Calculated properties

1. amorphous indium-zinc oxide (1:1 In:Zn), In atom (with a share of the trapped electrons; neighbours O at 2.18, 2.23, 2.25 and 2.60 Å; nearest metal In at 3.07 Å; 1.58 Å from the defect) at an O vacancy with one H 2.2 Å away (charge -1; as H on metal; the missing O was bonded to 2 In and 1 Zn; the metals nearest to the vacant site are In at 1.6 Å, In at 1.8 Å, Zn at 2.3 Å, In at 3.2 Å and In at 3.3 Å): DFT-r2SCAN (remark: such values missed their lab check, which had only other elements; a learned potential made the glass; the structure isn't a minimum in HSE06; it may ionize in a larger cell; metals trap two of the electrons, and in HSE06 such forms are almost never as stable as charge +1) quadrupole coupling constant C_Q of ¹¹⁵In -252 MHz, quadrupole asymmetry parameter η 0.58
2. a-In–Ga–Zn–O with cation ratio In:Ga:Zn = 2:1:3, In atom (bonded to 6 O; 3.62 Å from the defect) at interstitial H (charge -1; as H on metal; nearest metals Zn at 1.9 Å, In at 1.9 Å, Zn at 2.1 Å, Zn at 2.2 Å and In at 3.4 Å): HSE06 on r2SCAN geometries (remark: such values missed their lab check, which had only other elements; a learned potential made the glass; usually not the lowest form at this charge; includes a lasting rearrangement of the glass) quadrupole coupling constant C_Q of ¹¹⁵In 73 MHz
3. a-In–Ga–Zn–O with cation ratio In:Ga:Zn = 10:1:1, In atom (bonded to 5 O; 3.49 Å from the defect) at interstitial H (charge -1; as H on metal; nearest metals In at 1.7 Å, Zn at 2.2 Å, Ga at 3.0 Å, In at 3.1 Å and In at 3.5 Å): DFT-r2SCAN (remark: such values missed their lab check, which had only other elements; a learned potential made the glass; usually not the lowest form at this charge; includes a lasting rearrangement of the glass) quadrupole coupling constant C_Q of ¹¹⁵In -296 MHz, quadrupole asymmetry parameter η 0.81
4. amorphous indium-gallium oxide (1:2 In:Ga), In atom (bonded to 5 O at 2.09 to 2.24 Å), defect-free quenched configuration #5: HSE06 on r2SCAN geometries (remark: such values missed their lab check, which had only other elements; a learned potential made the glass) quadrupole coupling constant C_Q of ¹¹⁵In 343 MHz